1. CO2 in P42/mnm, no. 136, under 3 GPa pressure: HSE06+D3 lattice constant a 4.028 Å, unit-cell edge length c 4.540 Å, density 1.984 g/cm³, ⟨dNN⟩ 1.160 Å, shortest C nearest-neighbour distance 1.160 Å, longest center-to-vertex distance in the C coordination polyhedron 1.160 Å; vs experiment: CO2 (solid, Pa-3) at ambient pressure: density 1.53 g/cm³
2. Ti2CoRuSi2 in R3m: SevenNet-0 (machine-learned potential) (remark: doubtful: it relaxed to a cell whose proportions differ from the given one's by over 8%) elastic stiffness coefficient c44 19.43 GPa, polycrystalline Poisson's ratio ν (Hill average) 0.392, longitudinal sound velocity vl (polycrystalline) 6.070 km/s, transverse acoustic velocity vT in polycrystalline form 2.556 km/s, Debye temperature from elastic constants 356.7 K